Computed values

ordered Sn₀.₇₅Si₀.₂₅O₂ [R-3] / GGA-PBE / hole mass (harmonic mean over directions): 2.328 m_e / shear modulus (Hill average): 103.0 GPa / Young's modulus (Hill average): 262.3 GPa / elastic constant C11: 361.1 GPa / elastic constant C12: 139.2 GPa
ordered PbZr₀.₅Ti₀.₅O₃ [P4mm], -3% uniaxial strain along [110], other dimensions held / SCAN / hole mass (harmonic mean over directions): 0.503 m_e / energy relative to the unstrained cell: 10.45 meV/atom / uniaxial stress, positive in tension: -8.419 GPa
Al₂GaP₃ [P3m1], on the lattice of GaAl2As3 / WC / hole mass (harmonic mean over directions): 0.214 m_e
GeIn₂O₇Si [Cm], +2% biaxial strain in the (010) plane, other dimensions held / GGA-PBEsol (remark: doubtful) / hole mass (harmonic mean over directions): 1.624 m_e
SnGe2Si3N8 [Pm] / optB88-vdW (remark: doubtful) / hole mass (harmonic mean over directions): 2.681 m_e
ordered W₀.₇₅Mo₀.₂₅O₃ [Pmm2], -4.5% biaxial strain in the (001) plane / GGA-PBE (remark: doubtful: the gap is so narrow that the bands may be inverted) / hole mass (harmonic mean over directions): 1.515 m_e
Li6NBr3 [I4/m], -3% uniaxial strain along [100] / GGA-PBE (remark: doubtful) / hole mass (harmonic mean over directions): 2.324 m_e
hexagonal BN, +1.6% uniaxial strain along [11-20], other dimensions held / DFT-LDA (remark: doubtful) / hole mass (harmonic mean over directions): 0.896 m_e